DFT results

At the r2SCAN+rVV10 level, the removal of one surface atom as SiCl2(g) on (2×1) Si(100) with H on every dimer atom, one each, after 5.1 nm⁻² of the H is displaced by Cl (lateral cell area of 1.18 nm²) (remark: not checked against measurements; an upper bound) shows a lowest removal energy found among the sites, with any ligands supplied by the surface of 5.64 eV.